Computed values

crystal  case  method  remark  mean adsorption energy per N atom (N taken from gaseous NH3 minus 3/2 H2, negative if exothermic) [eV]
adsorbed atomic N layer on the Mo(100) face  N areal density 10.1 atoms nm⁻²  rev-vdW-DF2  this method missed its lab check on pure metals  -1.22